{"compound": "TiNbRu4Al2", "space_group": "R-3m", "system": "(10-10) surface, 5.0 Å film", "method": "WC", "remark": "doubtful: it includes the strain energy of another functional's geometry", "surface energy [J/m2]": 3.1}
{"compound": "tantalum pentoxide", "space_group": "#59", "system": "(100) surface, 5.8-Å-thick slab", "experiment": "Ta2O5 (phase not stated): electron affinity = 3.3 eV", "method": "PBE", "electron affinity [eV]": 3.9}
{"compound": "indium nitride", "system": "(11-20) surface, 5.3-Å-thick slab", "method": "PBEsol", "ionization energy [eV]": 5.3}
{"compound": "SnGe6C", "space_group": "#156", "system": "V_{Ge}^{0} center (site 6 of 6), 32-atom host supercell", "method": "PBEsol", "density of states within about 0.4 eV of the Fermi level [states/eV per atom]": 0.154}
{"compound": "ScAgGe", "space_group": "P31m", "system": "Al substituting for Ge (next to 6 Ag and 3 Sc), 1 in 18", "method": "r²SCAN+D3(BJ)-ATM", "remark": "doubtful: it includes the strain energy of another functional's geometry", "substitution energy [eV]": 0.3}
{"compound": "AlN", "space_group": "F-43m", "system": "(110) surface, 7.7 Å film", "method": "MEAM (force field)", "surface energy [J/m2]": 1.8}
{"compound": "ordered Ta0.5Nb0.5Te4", "space_group": "#89", "system": "(100) surface, 19.4-Å-thick slab", "method": "r2SCAN", "remark": "doubtful: it includes the strain energy of another functional's geometry", "surface energy [J/m2]": 0.1}
{"compound": "HfSnO4", "space_group": "#65", "system": "(100) surface, 6.7-Å-thick slab", "method": "r2SCAN", "ionization energy [eV]": 8.0}
{"compound": "half-Heusler MnCoSb", "space_group": "F-43m", "system": "(110) surface, 6.2 Å film", "method": "PBE", "surface energy [J/m2]": 1.4}
{"compound": "GdFe2Ge2", "space_group": "I4/mmm", "system": "(100) surface, 4.0 Å film", "method": "PBEsol", "density of states within about 0.2 eV of the Fermi level [states/eV per atom]": 0.846, "spin polarisation near the Fermi level [%]": -31.60, "largest spin moment on one atom [μB]": 6.633}
{"compound": "YScAl2N4", "space_group": "Cmmm", "method": "PBE", "energy of formation [eV/atom]": -1.2}
{"compound": "Al3Ga3As2P4", "space_group": "#8", "method": "PBEsol", "remark": "doubtful", "mean electron mass [m_e]": 0.34}
{"compound": "WMoGeSi3", "space_group": "Amm2", "system": "(010) surface, 9.1 Å film", "method": "PBEsol", "mean distance to the nearest neighbour [Å]": 2.535, "distance between the film's outermost nuclei [Å]": 7.261, "shortest distance between two atoms [Å]": 2.498}
{"compound": "ordered Mg0.5Hg0.25Zn0.25O", "space_group": "#38", "system": "V_{Zn}^{0} center, 32-atom cell, μi = μi(pure element)", "method": "r2SCAN", "defect formation energy [eV]": 5.9}
{"compound": "BeCd4Se2Te3", "space_group": "#8", "system": "(010) surface, 6.5-Å-thick slab", "method": "LAK", "ionization energy [eV]": 5.7}
{"compound": "ordered Al0.5Ga0.5P", "space_group": "#115", "system": "Cd_{Al} center, site fraction 1/8", "method": "r²SCAN+SOC", "remark": "doubtful: it includes the strain energy of another functional's geometry", "substitution energy [eV]": 2.2}